Task: estimate the RPBE//rev-vdW-DF2 result for the reaction Mo(PhMe)2* → Mo(cyclo[C(CH2)CHCHCHCHCH])(PhMe)* + H* on Mo(110) precovered with 9.1 O per nm² (lateral cell area: 1.75 nm²) (remark: the barrier may be too high, as the path starts above the reactants' lowest state; the layer rearranges into a higher form than its reference, and a lower one may exist; it binds differently on the clean surface; the clean surface's cell may differ in width).
Answer: transition-state energy relative to that on the clean surface, both referenced to the gas phase 1.55 eV

Q: What does rev-vdW-DF2 give for SiH₃N(CH₃)₂* → SiH₂N(CH₃)₂* + H* on Si-terminated tetragonal WSi₂(112) with 14.5 preadsorbed Si atoms/nm² (lateral cell area: 1.24 nm²) (remark: this method missed its lab check on clean surfaces' barriers; the search may have missed a lower arrangement of the layer; it binds differently on the clean surface)?
A: The transition-state energy relative to that on the clean surface, both referenced to the gas phase is 0.57 eV.

Task: estimate the RPBE//rev-vdW-DF2 result for the reaction Ni(EtCp)2* → Ni(EtCp)* + (EtCp)* on Ni/Si-terminated NiSi(111) precovered with 1.3 (EtCp) per nm² (lateral cell area: 1.54 nm²) (remark: DFT didn't follow the whole path; the clean surface's cell may differ in width; the clean surface's value is doubtful).
Answer: transition-state energy relative to that on the clean surface, both referenced to the gas phase 0.58 eV

Q: What does r²SCAN+rVV10//rev-vdW-DF2 give for Cl transfer to the surface (Ti(CH₃)Cl₃* → Ti(CH₃)Cl₂* + Cl*) on the Al-terminated Al₃Ti(110) slab with a preadsorbed H layer of 17.1 atoms nm⁻² (lateral cell area: 1.4 nm²) (remark: the same calculation in rev-vdW-DF2 missed its lab check on clean surfaces' barriers; the search may have missed a lower arrangement of the layer; it binds differently on the clean surface)?
A: The transition-state energy relative to that on the clean surface, both referenced to the gas phase is 0.80 eV.

Q: What does optB88-vdW//rev-vdW-DF2 give for the reaction MoCl₄* + H* -> MoCl₃* + HCl* on silicon-terminated Mo₃Si(110) precovered with 14.8 H/nm² (lateral cell area: 1.35 nm²) (remark: the same calculation in rev-vdW-DF2 missed its lab check on clean surfaces' barriers; the layer rearranges into a higher form than its reference, and a lower one may exist; the clean surface's value is doubtful; the barrier may be too low, as DFT didn't follow the whole path; only an estimate, as no saddle converged)?
A: The transition-state energy relative to that on the clean surface, both referenced to the gas phase is 1.84 eV.

Q: What does r²SCAN+rVV10//rev-vdW-DF2 give for HI(ads) → H(ads) + I(ads) over Ru(0001) at 9.8 nm⁻² CO precoverage (lateral cell area: 1.02 nm²) (remark: the same calculation in rev-vdW-DF2 missed its lab check on clean surfaces' barriers; the clean surface's value is doubtful; the saddle is mainly another motion than the bond's breaking)?
A: The transition-state energy relative to that on the clean surface, both referenced to the gas phase is 0.16 eV.

Q: What does RPBE//rev-vdW-DF2 give for the step H₂O₂* → OOH* + H* on hfac-precovered Ir(111) (1.9 hfac/nm²) (1.61 nm² cell, hfac: hexafluoroacetylacetonate) (remark: the barrier may be far too high, as the path may not begin at the reactant's lowest pose; only an estimate, as no saddle converged; a reactant or product has no intact minimum; the clean surface's cell may differ in width; further bonds break past the saddle)?
A: The transition-state energy relative to that on the clean surface, both referenced to the gas phase is 0.26 eV.

Task: estimate the rev-vdW-DF2 result for Cl transfer to the surface (Si₂Cl₆* → SiCl₂SiCl₃* + Cl*) on the Si-terminated NiSi₂(111) slab with a preadsorbed Ni layer of 15.6 atoms nm⁻² (lateral cell area: 1.15 nm²) (remark: this method missed its lab check on clean surfaces' barriers; the saddle is mainly another motion than the bond's breaking; it binds differently on the clean surface).
Answer: transition-state energy relative to that on the clean surface, both referenced to the gas phase -1.03 eV

Task: estimate the r²SCAN+rVV10//rev-vdW-DF2 result for the reaction Rh(cod)(Cp)* → Rh(Cp)* + cod* on Rh(111) precovered with 1.3 (Cp) per nm² (1.57 nm² cell, cod: 1,5-cyclooctadiene) (remark: the same calculation in rev-vdW-DF2 missed its lab check on clean surfaces' barriers; the energy of spin polarization is rev-vdW-DF2's; DFT didn't follow the whole path; the slab's lower magnetic state isn't used; the clean surface's value is doubtful).
Answer: transition-state energy relative to that on the clean surface, both referenced to the gas phase 0.32 eV

Q: What does rev-vdW-DF2 give for the reaction AlCl3* → AlCl2* + Cl* on Al/Rh-terminated RhAl(110) precovered with 15.8 Rh per nm² (1.01 nm² cell) (remark: this method missed its lab check on clean surfaces' barriers; the clean surface's value is doubtful)?
A: The transition-state energy relative to that on the clean surface, both referenced to the gas phase is -0.36 eV.

Q: What does optB88-vdW//rev-vdW-DF2 give for the reaction Ni(CH2CHCH2)(Cp)* → Ni(CH2CHCH)(Cp)* + H* on Ni-terminated δ-Ni2Si(100) (axes b < a < c) precovered with 7.6 H per nm² (lateral cell area: 1.05 nm²) (remark: the same calculation in rev-vdW-DF2 missed its lab check on clean surfaces' barriers; the barrier may be too high, as the path starts above the reactants' lowest state; the layer rearranges into a higher form than its reference, and a lower one may exist; it binds differently on the clean surface)?
A: The transition-state energy relative to that on the clean surface, both referenced to the gas phase is 1.86 eV.

Task: estimate the RPBE//rev-vdW-DF2 result for the reaction Ti(CH3)2Cp2* → Ti(CH3)2(Cp)* + (Cp)* on Si-terminated C54-TiSi2(111) precovered with 7.7 CH3 per nm² (1.82 nm² cell) (remark: the surface itself rearranges; only an estimate, as no saddle converged; it binds differently on the clean surface).
Answer: transition-state energy relative to that on the clean surface, both referenced to the gas phase 1.61 eV

Q: What does rev-vdW-DF2 give for the reaction Pt(CH3)3(Cp)* → Pt(CH2)(CH3)2(Cp)* + H* on Si-terminated PtSi(011) (axes b < a < c) precovered with 5.7 I per nm² (lateral cell area: 1.58 nm²) (remark: this method missed its lab check on clean surfaces' barriers; it binds differently on the clean surface)?
A: The transition-state energy relative to that on the clean surface, both referenced to the gas phase is 1.62 eV.

Task: estimate the optB88-vdW//rev-vdW-DF2 result for the reaction Cu(P(CH3)3)(acac)* → Cu(CH3C(O)CHC(CH2)O)(P(CH3)3)* + H* on Al-terminated θ-CuAl2(001) precovered with 21.9 Cu per nm² (1.83 nm² cell, acac: acetylacetonate) (remark: the same calculation in rev-vdW-DF2 missed its lab check on clean surfaces' barriers; the surface itself rearranges; counts from the reactant's rearranged layer; the top may be too high, as its layer is in a higher form than the reactant's; the layer is metastable; the clean surface was searched harder than the layer; it binds differently on the clean surface).
Answer: transition-state energy relative to that on the clean surface, both referenced to the gas phase 0.33 eV

Task: estimate the r²SCAN+rVV10//rev-vdW-DF2 result for the reaction Ni(iPr-amd)2* → Ni(CH3CH(CH2)NC(CH3)NCH(CH3)CH3)(iPr-amd)* + H* on Al/Ni-terminated NiAl(110) precovered with 4.9 C2H5 per nm² (1.64 nm² cell, iPr-amd: N,N'-diisopropylacetamidinate) (remark: the same calculation in rev-vdW-DF2 missed its lab check on clean surfaces' barriers; the barrier may be too high, as the path starts above the reactants' lowest state; the clean surface was searched harder than the layer; it binds differently on the clean surface).
Answer: transition-state energy relative to that on the clean surface, both referenced to the gas phase 2.59 eV

Q: What does optB88-vdW//rev-vdW-DF2 give for the reaction Co(iPr-amd)2* + H* → Co(iPr-amd)* + HiPr-amd* on Co/Si-terminated CoSi(100) precovered with 10.2 H per nm² (1.56 nm² cell, HiPr-amd: N,N'-diisopropylacetamidine, iPr-amd: N,N'-diisopropylacetamidinate) (remark: the same calculation in rev-vdW-DF2 missed its lab check on clean surfaces' barriers; the barrier may be far too high, as the path may not begin at the reactant's lowest pose; close to its periodic image, so may depend on the cell's size; the clean surface was searched harder than the layer; the clean surface's cell may differ in width; it binds differently on the clean surface)?
A: The transition-state energy relative to that on the clean surface, both referenced to the gas phase is 2.75 eV.

Q: What does optB88-vdW//rev-vdW-DF2 give for the reaction Ru(tmm)(CO)3* → Ru(CH2C(CH)CH2)(CO)3* + H* on Al-terminated RuAl(100) precovered with 5.0 C2H5 per nm² (1.61 nm² cell, tmm: trimethylenemethane) (remark: the same calculation in rev-vdW-DF2 missed its lab check on clean surfaces' barriers; it binds differently on the clean surface)?
A: The transition-state energy relative to that on the clean surface, both referenced to the gas phase is 2.33 eV.

Task: estimate the optB88-vdW//rev-vdW-DF2 result for Ta(CH₃)₃Cl₂* → Ta(CH₃)₂Cl₂* + CH₃* on H-precovered, Si-terminated TaSi₂(101̄2) (13.8 H/nm²) (lateral cell area: 1.53 nm²) (remark: the same calculation in rev-vdW-DF2 missed its lab check on clean surfaces' barriers; the surface itself rearranges; it binds differently on the clean surface).
Answer: transition-state energy relative to that on the clean surface, both referenced to the gas phase 1.07 eV

Q: What does rev-vdW-DF2 give for the reaction Co(iPr-dad)2* → Co(iPr-dad)* + iPr-dad* on Si-terminated CoSi2(111) precovered with 2.0 N(CH3)2 per nm² (1.49 nm² cell, iPr-dad: 1,4-diisopropyl-1,4-diazabutadiene) (remark: this method missed its lab check on clean surfaces' barriers; the barrier may be too high, as the path starts above the reactants' lowest state; DFT didn't follow the whole path; it binds differently on the clean surface)?
A: The transition-state energy relative to that on the clean surface, both referenced to the gas phase is 1.41 eV.

Q: What does r²SCAN+rVV10//rev-vdW-DF2 give for the TaBr* to Ta* + Br* step over Al-terminated Al₃Ta(110) pre-covered by C at 9.3 per nm² (lateral cell area: 1.4 nm²) (remark: the same calculation in rev-vdW-DF2 missed its lab check on clean surfaces' barriers; the layer has a lower arrangement that the search missed; the surface itself rearranges; the search may have missed a lower arrangement of the layer; may include a further rebuilding of the surface)?
A: The transition-state energy relative to that on the clean surface, both referenced to the gas phase is -2.35 eV.

Task: estimate the rev-vdW-DF2 result for the reaction MoH2Cp2* → MoH2(Cp)* + (Cp)* on Si-terminated tetragonal MoSi2(112) precovered with 4.8 CH3 per nm² (lateral cell area: 1.65 nm²) (remark: this method missed its lab check on clean surfaces' barriers; the surface itself rearranges; the layer rearranges into a higher form than its reference, and a lower one may exist; DFT didn't follow the whole path; it binds differently on the clean surface; the clean surface's value is doubtful).
Answer: transition-state energy relative to that on the clean surface, both referenced to the gas phase 2.47 eV

Task: estimate the RPBE//rev-vdW-DF2 result for the reaction CHC* → CH* + C* on Ru/Si-terminated CsCl-type RuSi(110) precovered with 14.4 Si per nm² (lateral cell area: 0.97 nm²) (remark: the surface itself rearranges).
Answer: transition-state energy relative to that on the clean surface, both referenced to the gas phase -0.09 eV

Q: What does RPBE//rev-vdW-DF2 give for the reaction AlH3(N(CH3)3)* → AlH2(N(CH3)3)* + H* on Al/Ir-terminated IrAl(110) precovered with 6.8 Cl per nm² (lateral cell area: 1.02 nm²) (remark: the saddle has no imaginary mode on a rigid slab)?
A: The transition-state energy relative to that on the clean surface, both referenced to the gas phase is 0.80 eV.

Q: What does rev-vdW-DF2 give for Si₂Cl₆(ads) → SiCl₂SiCl₃(ads) + Cl(ads) on Si-terminated NbSi₂(101̄2), CH₃O-precovered at 3.9 nm⁻² (lateral cell area: 1.53 nm²) (remark: this method missed its lab check on clean surfaces' barriers; the layer rearranges into a higher form than its reference, and a lower one may exist; it binds differently on the clean surface)?
A: The transition-state energy relative to that on the clean surface, both referenced to the gas phase is 0.04 eV.